Calculated properties

With PBEsol, we obtain for a neutral O vacancy in K2TiRuO6 (space group Fm-3m) (40-atom cell) a density of states within about 0.4 eV of the Fermi level of 0.447 states/eV per atom. Calculations on a gallium substitutional on tin in orthorhombic Cu2CdSnS2Se2 (space group Fmm2) (1 of 4 replaced) with r²SCAN yield a calculated widest gap near the Fermi level of 0.402 eV and a calculated gap between filled and empty levels of 0.000 eV. Calculations on a (010) film of MgIn3Sn2 (about 14 Å thick (on the ordered crystal's own axes), with Sb for the outermost Sn) with LDA yield a calculated band gap of 0.00 eV. With HSE12s, we obtain for tetragonal TiNb4Ge3 (space group I4/mcm) a density of states within about 0.4 eV of the Fermi level of 0.492 states/eV per atom. With HSE06, we obtain for a neutral lanthanum-site vacancy in tetragonal La2Pd4NiSb3 (space group P-4m2) (vs. pure elements, 30 atoms/cell) (remark: doubtful: it includes the strain energy of another functional's geometry) a defect formation energy of 4.84 eV. With WC, we obtain for a neutral cadmium antisite on the gallium site in trigonal CdGa2SiO6 (space group P-3m1) (vs. pure elements, 40 atoms/cell) (remark: doubtful: it includes the strain energy of another functional's geometry) a defect formation energy of 3.63 eV. Calculations on Mg2Hf3ZrIn2 (space group Fmmm) with r²SCAN yield an energy of formation of -0.14 eV/atom. Calculations on trigonal BaScV2O8 (space group P-3m1) with r²SCAN yield a lattice constant a of 5.591 Å and a lattice constant c of 7.331 Å.